## BaMgO6SrTa [F-43m, No. 216]
r²SCAN results
nearest neighbours (Ta–O): 1.98 Å
nearest neighbours (Mg–O): 2.07 Å
nearest neighbours (Ba–O): 2.87 Å
nearest neighbours (Sr–O): 2.87 Å

## chromium tin oxide (CrSnO2) [P63/mmc, No. 194]
r2SCAN+U results
nearest neighbours (Cr–O): 2.02 Å
nearest neighbours (Sn–O): 2.29 Å

## ScMg2Sn2 [Cmcm]
r²SCAN results
nearest neighbours (Mg–Sn): 2.96 Å
nearest neighbours (Sn–Sn): 3.06 Å
nearest neighbours (Sc–Sn): 3.11 Å

## intermetallic MoCr2 [Fd-3m, No. 227]
r²SCAN results
nearest neighbours (Cr–Cr): 2.39 Å
nearest neighbours (Mo–Cr): 2.81 Å